HSE06 (partly with r²SCAN force constants) + T-matrix and Boltzmann transport gives a tungsten-on-gallium substitution in wurtzite gallium(III) nitride (P6_3mc) (q = +3, defect density 1×10²⁰ cm⁻³, without phonon-carrier scattering, orientational average) (remark: the same calculation in r2SCAN missed its lab check on dopants that give free carriers; the defect's scattering is probably a little low; from a small supercell, whose images affect the defect strongly) a phonon thermal conductivity at room temperature with defect-induced force-constant changes but no mass difference of 130 W/(m·K).
r²SCAN + T-matrix and Boltzmann transport gives a palladium-on-carbon substitution in 4H-silicon carbide (P6_3mc) (4H structure, h site of the C sublattice, defect charge +2, scattering by free carriers omitted, mean over directions) (remark: this method missed its lab check on dopants that give free carriers; the defect's scattering is probably a little low; rough, as it's largely extrapolated to long waves) a κ_lat(300 K) at a defect concentration of 1×10²¹ cm⁻³ of 40.4 W/(m·K).
PBEsol (partly with r²SCAN force constants) + T-matrix and Boltzmann transport predicts that a tantalum interstitial defect in 2H-aluminum nitride (charge +5, defect conc. 1E20 cm-3, w/o free-carrier scattering) (remark: the same calculation in r2SCAN missed its lab check on dopants that give free carriers; the defect's scattering is probably a little low) has a κ_L (⊥ c, 300 K) of 65.5 W/(m·K) and a κ_L ∥ c at room temperature of 61.2 W/(m·K).
HSE06 (partly with r²SCAN force constants) + T-matrix and Boltzmann transport predicts that C on Al's site in alpha-Al2O3 (R-3c) (charge +1, C relaxed off the site, no free-carrier scattering, 1e20 defects/cm³, averaged over directions) (remark: the same calculation in r2SCAN missed its lab check on dopants that give free carriers; the defect's scattering is probably a little low) has a phonon thermal conductivity at room temperature with mean free paths limited to 20 nm by boundary scattering of 10.2 W/(m·K), a phonon thermal conductivity at room temperature with mean free paths limited to 100 nm by boundary scattering of 16.1 W/(m·K) and a phonon thermal conductivity at room temperature with mean free paths limited to 1000 nm by boundary scattering of 23.9 W/(m·K).
r²SCAN + T-matrix and Boltzmann transport gives substitutional germanium in silicon-I (neutral, defect concentration 1 × 10²⁰ cm⁻³) (remark: this method missed its lab check) a LTC at room temperature with the defect modelled solely by its mass difference ΔM of 104 W/(m·K) and a phonon thermal conductivity at room temperature with defect-induced force-constant changes but no mass difference of 163 W/(m·K).
HSE06 (partly with r²SCAN force constants) + T-matrix and Boltzmann transport gives a boron interstitial defect in zinc-blende gallium(III) arsenide (charge +1, defect conc. 1E20 cm-3, w/o free-carrier scattering) (remark: the same calculation in r2SCAN missed its lab check on dopants that give free carriers; the defect's scattering is probably a little low; from a small supercell, whose images affect the defect strongly) a phonon thermal conductivity at room temperature with mean free paths limited to 20 nm by boundary scattering of 5.28 W/(m·K), a phonon thermal conductivity at room temperature with mean free paths limited to 100 nm by boundary scattering of 9.56 W/(m·K) and a phonon thermal conductivity at room temperature with mean free paths limited to 1000 nm by boundary scattering of 15.8 W/(m·K).
r²SCAN + T-matrix and Boltzmann transport gives a lithium interstitial defect in c-indium(III) oxide (charge +1, defect conc. 1E20 cm-3, w/o free-carrier scattering) (remark: this method missed its lab check on dopants that give free carriers; the defect's scattering is probably a little low) a lattice thermal conductivity at room temperature with defect scattering from force-constant changes only (defect mass neglected) of 12.6 W/(m·K).
r²SCAN + T-matrix and Boltzmann transport gives substitutional aluminum in diamond (carbon) (charge -1, defect conc. 1E20 cm-3, w/o free-carrier scattering) (remark: this method missed its lab check on dopants that give free carriers) a LTC at room temperature with the defect modelled solely by its mass difference ΔM of 1090 W/(m·K) and a phonon thermal conductivity at room temperature with defect-induced force-constant changes but no mass difference of 943 W/(m·K).